DFT results

| Compound | Case | Functional | Remark | Result |
|---|---|---|---|---|
| aqueous cleavage of the Si-O bond of SiF-O at a corner of the prism Si6O9, on the edge between its two triangles, whose other corners bear H (a cluster model of SiO2) by water (helped by H3PO4) | 3 extra explicit H2O, [etchant] = 1 M, associative pathway | ωB97M-V/C-PCM//B3LYP-D4 | this method missed its lab check | largest free energy barrier at 25 °C measured from the reactants or any preceding minimum 71.3 kJ mol⁻¹; log10 of the Eyring rate constant per bond (s⁻¹) at 25 °C and 1 M etchant 0.3 |
| aqueous cleavage of the Si-O bond of Si(CH3)2-O in the ring Si(CH3)2O(SiH2O)3 (a cluster model of a low-k organosilicate) by acid hydrolysis with H3O⁺ | 3 additional explicit waters, etchant concentration 1 mol/L, direct mechanism with no adduct formation, alternative to the lowest-energy path located | ωB97M-V/C-PCM//B3LYP-D4 | this method missed its lab check; probably too high, as the hydronium must stay beside the bond | largest free energy barrier at 25 °C measured from the reactants or any preceding minimum 100.4 kJ mol⁻¹ |
| the aqueous oxidation of the Si-H bond of Si-H on the dimer of a nine-atom cage cut from Si(100) and capped with H (a cluster model of silicon) by peracetic acid | 3 further explicit waters, etchant at 1 mol/L, one-step oxidation | r2SCAN-D4/SMD//B3LYP-D4 | this method missed its lab check; another saddle is lower in this method | largest free energy barrier at 25 °C measured from the reactants or any preceding minimum 86.0 kJ mol⁻¹; log10 of the Eyring rate constant per bond (s⁻¹) at 25 °C and 1 M etchant -2.3 |
| aqueous H3PO4 attack breaking the Si-O bond of Si(CF3)(OH)2-OSiH3 (cluster model of a low-k dielectric film or a silane monolayer) | 3 extra explicit H2O, [etchant] = 1 M, associative pathway | LC-ωPBE-D3(BJ)/SMD//B3LYP-D4 | this method missed its lab check | largest free energy barrier at 25 °C measured from the reactants or any preceding minimum 51.4 kJ mol⁻¹; log10 of the Eyring rate constant per bond (s⁻¹) at 25 °C and 1 M etchant 3.8 |
| H3PO4-mediated Si–N bond cleavage in the SiF3-NHSiH3 cluster model of SiN_x in water | etchant at 1 mol/L, no additional explicit waters, associative path | PBE0-D3(BJ)/SMD//B3LYP-D4 | this method missed its lab check; ωB97M-V's Si-N barriers are far below those from measured etch rates | largest free energy barrier at 25 °C measured from the reactants or any preceding minimum 35.1 kJ mol⁻¹; log10 of the Eyring rate constant per bond (s⁻¹) at 25 °C and 1 M etchant 6.7 |
| the aqueous oxidation of the Si-Ge bond of SiH2(OH)-GeH3 (a cluster model of SiGe) by ClO⁻ | 3 further explicit waters, etchant at 1 mol/L, one-step oxidation | r2SCAN-D4/SMD//B3LYP-D4 | this method missed its lab check; only the oxidant's O transfer was searched, and its Cl transfer may be much faster; ωB97M-V's barriers for Ge and SiGe are far above those from measured etch rates | largest free energy barrier at 25 °C measured from the reactants or any preceding minimum 31.4 kJ mol⁻¹; log10 of the Eyring rate constant per bond (s⁻¹) at 25 °C and 1 M etchant 7.3 |
| Si-Si bond oxidation of SiH3-SiH3 (silicon cluster model) by H2O2 in aqueous solution | concerted oxidation pathway, an alternative to the lowest one located, 6 additional explicit waters, etchant concentration 1 mol/L | PBE0-D3(BJ)/SMD//B3LYP-D4 | this method missed its lab check | largest free energy barrier at 25 °C measured from the reactants or any preceding minimum 112.9 kJ mol⁻¹ |
| reaction of H3PO4 with Zn(OH)(H2O)2–SH (model compound for ZnS) that cleaves the Zn–S linkage in aqueous solution | microsolvated by 3 additional H2O, etchant at 1 M, associative route (new group binds the metal first), not the lowest identified | r2SCAN-D4/SMD//B3LYP-D4 | this method missed its lab check; the metal has fewer neighbors than in many solids, so may react far more easily than its film; the metal may hold too few waters; ωB97M-V's barriers on metals are below measured ones | largest free energy barrier at 25 °C measured from the reactants or any preceding minimum 54.6 kJ mol⁻¹ |